Computed values

Crystal	Space group	System	Theory	Remark	E_f [eV atom⁻¹]
rhombohedral GeBiSbTe4	R3m, rhombohedral	nanosheet, layer count 1	MS2	doubtful: it includes the strain energy of another functional's geometry	-0.1